Computed values

Q: What does r2SCAN give for karrooite (MgTi2O5) (Cmcm, #63) (shear strain of +3.6% between the [010] and [100] directions)?
A: The harmonic average of the effective mass of holes over crystal directions is 1.079 mₑ, the ΔE vs. the undeformed cell is 2.531 meV/atom and the shear component of the stress tensor is 1.992 GPa.

Q: What does TASK give for La2Te2S (R-3m, #166) ((0001) plane strained biaxially by +3%, remaining dimensions unchanged)?
A: The harmonic average of the effective mass of holes over crystal directions is 1.503 mₑ.